DFT results

At the r2SCAN on r2SCAN+rVV10 geometries level, an Al atom (in C4H10AlO; bonded to O and C, and to 2 O of the surface) of reacted AlMe2(OiPr) (split into C4H10AlO (on Hf and O) and CH3 (on Hf)) on bare monoclinic HfO2(001) (coverage 0.95 per nm²) (remark: the surface is metastable, as it has a lower form; other products may be lower) shows a Bader effective charge of aluminum in the ground state of 2.41 e, a Bader charge on core-ionised Al, counting the hole's positive charge of 2.72 e and an adsorbate's uptake of Bader electrons in response to core ionisation (overstates the charge transfer) of 0.29.
At the r2SCAN on r2SCAN+rVV10 geometries level, a surface Al atom (bonded to 3 O, H and Cl; 1.9 Å below the adsorbate-free surface's top heavy atom) beside the adsorbed product of the step O-H* + SiH2(NEt2)2 → O-SiH2(NEt2)* + HNEt2 on chlorinated α-phase Al₂O₃(0001) bearing 5.1 terminal chlorine (Cl) and 5.1 bridging OH groups per nm² (coverage 0.73 per nm²) (remark: the product may have lower forms) shows a Bader effective charge of aluminum in the ground state of 2.46 e and a Bader charge on core-ionised Al, counting the hole's positive charge of 2.80 e.
At the r2SCAN on r2SCAN+rVV10 geometries level, an Al atom (bonded to 3 C, and to N of the surface) of intact adsorbed AlMe3 on a-Si₃N₄ whose surface holds 4.3 F and 4.3 NH per nm² (coverage 0.86 per nm²) (remark: one small patch, and a learned potential made the glass; the surface is metastable, as it has a lower form) shows a Bader effective charge of aluminum in the ground state of 2.30 e, a Bader charge on core-ionised Al, counting the hole's positive charge of 2.37 e and an adsorbate's uptake of Bader electrons in response to core ionisation (overstates the charge transfer) of 0.17.
At the r2SCAN on r2SCAN+rVV10 geometries level, a surface Al atom (bonded to 9 Al, and to Si of the adsorbate; 0.2 Å above the adsorbate-free surface's top heavy atom) beside the adsorbed product of the step SiH4 → SiH3* + H* on bare Al(111) (coverage 0.91 per nm²) (remark: the product may have lower forms) shows a Bader effective charge of aluminum in the ground state of 0.58 e and a Bader charge on core-ionised Al, counting the hole's positive charge of -1.09 e.
According to DFT (r2SCAN), a pair made of Al at the Si position and O at the C position in 4H-SiC (4H polytype, charge +1, on the Si site with 4 C at 1.88 to 1.89 Å and the C site with 4 Si at 1.88 to 1.90 Å, atom: Al with 3 C at 1.94 Å and 1 O at 2.07 Å, part of the defect) has a ground-state partial charge on aluminum from Bader analysis of 2.31 e.
According to r2SCAN on r2SCAN+rVV10 geometries, a surface Al atom (bonded to 3 N, and to C of the adsorbate; level with the adsorbate-free surface's top heavy atom; one of 2 alike) beside adsorbed Pt(MeCp)Me3 (with a ligand detached from its metal) on clean AlN(101̄0) (coverage 1.08 per nm²) (remark: partly dissociated, with a bond stretched by over 18%) has a Bader effective charge of aluminum in the ground state of 2.37 e, a Bader charge on core-ionised Al, counting the hole's positive charge of 2.55 e and a spread of initial-state Al 2p3/2 binding-energy shifts over like sites (maximum minus minimum) of 0.30 eV.
According to DFT (r2SCAN), F on O's site next to interstitial H in rhombohedral LaAlO3 (R-3c) (charge 0, atom: Al with 1 H at 1.80 Å, 5 O at 1.85 to 1.97 Å and 1 F at 2.41 Å, 1.8 Å from the defect) has a ground-state partial charge on aluminum from Bader analysis of 2.50 e and a Bader charge difference Δq of Al (defective minus pristine crystal) of -0.02 e.
At the r2SCAN on r2SCAN+rVV10 geometries level, an Al atom (in CH3Al; bonded to C, and to 3 Rh of the surface) of the adsorbed product of the step AlMe2* → AlMe* + Me* (earlier: AlMe3 monomer dissociates at its bond to Me) on bare Rh(111) surface (coverage 1.01 per nm²) (remark: the product may have lower forms) shows a Bader effective charge of aluminum in the ground state of 1.95 e, a Bader charge on core-ionised Al, counting the hole's positive charge of 1.10 e and an adsorbate's uptake of Bader electrons in response to core ionisation (overstates the charge transfer) of 1.70.